ordered Sc₀.₂₅In₀.₂₅Ga₀.₅N (I-4) / HSE06 hybrid DFT / calculated smallest direct gap: 3.131 eV
ZnAlPSe (R3m), +2.4% biaxial strain in the (0001) plane / GGA-PBEsol (remark: without LO-TO splitting) / highest zone-center phonon frequency: 410 cm-1
WV₃N₄ (Cmm2) / OFR2 / volume: 8.9 Å³/atom
SrMg5As4 (P-3m1), on the lattice of SrMg5P4 / vdW-DF / calculated band gap: 1.27 eV
Ga4PSb3 (Cm), -1.6% biaxial strain in the (001) plane / r2SCAN meta-GGA / density of states within about 0.2 eV of the Fermi level: 0.015 states/eV per atom / energy relative to the unstrained cell: 5.051 meV/atom / mean in-plane stress, positive in tension: -1.958 GPa
BeZn₂O₃ (Imm2) / r2SCAN meta-GGA / calculated band gap: 2.31 eV
Pd3In (Pm-3m) / DFT-LDA (remark: without LO-TO splitting) / highest zone-center phonon frequency: 213 cm-1
BeZn3Se2STe (Cm) / PET-MAD-S 1.6 (machine-learned potential) / volume: 21.8 Å³/atom